{"compound": "AlBr adsorbed on the W(110) surface", "method": "rev-vdW-DF2", "shortest interfacial Al–W bond, adsorbate Al to surface W [Å]": 2.63, "Al–Br bond distance in the adsorbate [Å]": 2.27}